DFT results

compound; space group; system; functional; result
hexagonal Be; P63/mmc, #194; under biaxial strain of -1.6% in the (0001) plane; PET-MAD-S 1.6 (machine-learned potential); "strain energy per atom 4.196 meV per atom; average in-plane normal stress (+ tensile, − compressive) -5.383 GPa"
orthorhombic intermetallic Fe2Pt3Ni3; Pmmm, #47; -; r2SCAN; net magnetic moment μ 1.28 μB per atom